Computed values

Q: What does r2SCAN+rVV10 shifted to the HSE06 gap give for C14H11EuN2O11 (P-1, No. 2)?
A: The refractive index n for 589 nm light polarised at 23° to the c axis is 1.54, the refractive index at 589 nm in a direction 19° from the b axis is 1.85 and the principal refractive index at 589 nm (27° from a) is 1.95.